DFT results

With GFN1-xTB (tight binding), we obtain for Si2C3 in R-3m a DOS within ~0.2 eV of E_F of 0.203 states/eV per atom.